DFT results

Compound & Case & Method & Remark & ²⁹Si Fermi contact term [MHz] & Axial spin-dipolar term b of the ²⁹Si A-tensor (A∥ = a_iso + 2b) [MHz] \\
\hline
diamond cubic silicon & substitutional Zn atom paired with F at an interstitial site, charge +1, spin 1, about Cs symmetry, nucleus: Si with 4 Si at 2.34 to 2.36 Å, 3.68 Å from the atom with the most spin & PBEsol on HSE06 geometries & the ground state is unsure; not fully relaxed; sensitive to the k-mesh; the isotropic part lacks core polarization & -6.07 & -2.22 \\
4H-silicon carbide & substitutional F impurity at the C site paired with a C vacancy defect, 4H polytype, charge 0, spin 1/2, on the quasi-cubic site of C and the quasi-cubic site of C, about C1 symmetry, nucleus: Si with 4 C at 1.87 to 1.89 Å, 2.9 Å from the atom with the most spin & DD-PBE0 on HSE06 geometries & the isotropic part lacks core polarization & -32.5 & -1.76 \\
alpha-quartz silica & substitutional Ge impurity at the Si site paired with F at an interstitial site, charge 0, spin 1/2, about C1 symmetry, nucleus: Si with 4 O at 1.60 to 1.63 Å, 2.93 Å from the atom with the most spin & PBEsol on HSE06 geometries & HSE06, which gave the structure, may spread the hole too far; the isotropic part lacks core polarization & 1.09 & -0.68 \\
β-silicon nitride & substitutional Fe impurity at the Si site, charge -1, spin 5/2, about Cs symmetry, nucleus: Si with 4 N at 1.68 to 1.74 Å, 3.07 Å from the atom with the most spin & DD-PBE0 on HSE06 geometries & the isotropic part lacks core polarization & -1.20 & -0.50 \\